r2SCAN+rVV10 gives orthorhombic BaC (Amm2, #38) a volume per atom of 29.0 Å^3/atom.
r²SCAN gives MgVCrCuZnSn (Cm) (remark: the magnetic order is undecided) a largest atomic magnetic moment of 3.68 μB, a magnetization of 0.08 T and an abs((N_↑ − N_↓)/(N_↑ + N_↓)) at E_F of 4 %.
r2SCAN+rVV10 gives tetragonal Ag3As2 (P4/mmm, #123) a net magnetic moment μ of 0.00 Bohr magnetons per atom.
r²SCAN predicts that CuHgF7 (C2/c) has a net magnetic moment μ of 0.00 Bohr magnetons per atom.
r2SCAN+rVV10 predicts that the (0001) surface of NiCoMnMo4B7N7SeS7Cl6 (P-3) has an ionization energy of 5.72 eV.
r2SCAN+rVV10 gives the (210) surface of tetragonal MoAgCsS4 (P4/n, #85) a surface energy γ of 0.27 J/m^2.
r²SCAN gives Ti3P-type Ta3Si a density ρ of 14.12 g/cc, an E_hull (compound itself excluded from the hull) of -22 meV per atom, a cohesive energy per atom of 7.62 eV atom⁻¹ and a DOS at E_F of 0.49 per eV per atom. Measurements on Ta3Si (P42/n) find a density of 14.11 g/cm³ (PTi3 type).
r2SCAN+rVV10 predicts that Cs6InSb3 (P21/m) has a density ρ of 4.71 g/cc, an E_hull (compound itself excluded from the hull) of -45 meV per atom and a cohesive energy per atom of 2.21 eV atom⁻¹.
r2SCAN+rVV10 gives monoclinic RuAu2Se3 (Pm, #6) a ΔE_f of -0.23 eV atom⁻¹.
r²SCAN predicts that tetragonal ZrSrBaO4 (P-421m, #113) has a computed band-gap energy of 3.80 eV.
r2SCAN+U gives monoclinic ThScMnO5 (Pc, #7) a density ρ of 6.92 g/cc and an E_hull (compound itself excluded from the hull) of 71 meV per atom.
r²SCAN gives tetragonal Ga2AgPd (P4/nmm, #129) a density ρ of 8.77 g/cc, an E_hull (compound itself excluded from the hull) of 38 meV per atom, a cohesive energy per atom of 3.47 eV atom⁻¹ and a DOS at E_F of 0.32 per eV per atom.